First-principles data

## Ga5Al2As5Sb2 [P1], Hg substituting for Ga (site 1 of 5), 1 in 10
r²SCAN results
unit-cell edge length a: 4.083 angstrom
b-axis length: 9.273 angstrom
length of lattice vector c: 10.14 angstrom
average distance from the dopant site to its 4 nearest neighbors: 2.626 angstrom
change in average atomic volume: 1.288 %

## Sn2GaPd9 [P4/mmm, tetragonal]
PBEsol results
stiffness matrix element C33: 223.8 GPa
stiffness matrix element C44: 79.26 GPa
Poisson's ratio (Hill): 0.360

## ordered Mg0.5Cd0.25Zn0.25S [Cm, monoclinic]
PET-OMAD-S (machine-learned potential) results
Voigt–Reuss–Hill shear modulus: 19.20 GPa
VRH-averaged elastic modulus E: 52.10 GPa
Poisson's ratio (Hill): 0.357
longitudinal sound velocity v_l (polycrystalline): 5.097 km/s
transverse wave speed c_T in a polycrystalline solid: 2.407 km/s
Debye temperature derived from elastic moduli: 286.9 K

## RhCs4O4 [C2/m, monoclinic], (010) face, thickness t = 9.9 Å
r²SCAN results
magnetic moment per atom: 0.33 μ_B/atom

## SnHfMn2O6 [R3, rhombohedral], In at the Mn position (In_Mn) (6-fold site), sublattice concentration 1/8
r²SCAN results
unit-cell edge length a: 5.405 angstrom
length of lattice vector c: 14.27 angstrom
average distance from the dopant site to its 6 nearest neighbors: 2.291 angstrom
change in average atomic volume: 1.582 %

## AgPd3La2Ge4 [P-4m2, tetragonal], neutral Pd-site vacancy (V_Pd) (4-fold site), 30-atom supercell, referenced to the pure elements
r2SCAN+SOC results
remark: doubtful: it includes the strain energy of another functional's geometry
ΔE_f: 1.80 eV

## ZnCd5S2Te4 [Pm, monoclinic], neutral S-site vacancy (V_S) (site 2 of 2), 24-atom supercell, referenced to the pure elements
PET-OMAD-S (machine-learned potential) results
ΔE_f: 2.51 eV

## Pd2CuAl [Pmmm]
PBEsol results
remark: doubtful: it relaxed to a cell whose proportions differ from the given one's by over 8%
incompressibility: 181 GPa

## Sc7CBr12 [R3], S substituting for Br (site 3 of 4), 1 in 24
PBEsol results
substitution energy E_sub: 0.32 eV

## Ni3PtCo3Fe [P2/m, monoclinic]
optPBE-vdW results
electronic density of states near the Fermi level (within about 0.4 eV): 1.137 states/eV per atom
DOS spin polarization near E_F: -51.63 %
largest single-site spin moment (m_max): 2.658 μB

## TaHfVO6 [P4_2nm, tetragonal], (100) face, thickness t = 9.5 Å
PBEsol results
work function Φ: 4.67 eV

## W3NbS3Se5 [P3m1, trigonal], neutral S-site vacancy (V_S) (site 1 of 3), 36-atom supercell, referenced to the pure elements
r2SCAN+rVV10 results
ΔE_f: 3.94 eV